Computed values

According to DFT (PBEsol), the band of the Si-O stretch of OH bonded to Si (mixed with the motion of the slab's own bonds; the higher in wavenumber of 2 such; 2 modes per cell) at the reacting site after the step O-HfCl3* + H2O → O-HfCl2(OH)* + HCl (earlier: HfCl4 binds at O-H and loses Cl as HCl) on alpha-cristobalite SiO2 (101) surface carrying 4.9 × 10¹⁴ single silanols/cm² (1.6 nm² cell) (remark: not checked against measurements; the product may have lower forms) has an IIR per cell (E ⊥ surface) of 280 km/mol.